When Cr diffusion along the Σ5 (310)[001] symmetric tilt grain boundary in fcc Au is calculated with r²SCAN (remark: this method missed its lab check), the migration energy of the Cr–vacancy pair on Au sites along [1-30] is 0.72 eV.